First-principles data

| formula | space group | system | theory | vibrational energy ħω of Cl in the fixed host (lowest of three modes) [meV] | vibrational energy ħω of Cl in the fixed host (middle of three modes) [meV] | vibrational energy ħω of Cl in the fixed host (highest of three modes) [meV] |
|---|---|---|---|---|---|---|
| tantalum nitride | P-6m2 | chlorine interstitial, most stable configuration, Cl on the site of a displaced N atom, 6 Ta and 4 N neighboring Cl, host N left off lattice positions | DFT-r2SCAN | 50 | 57 | 60 |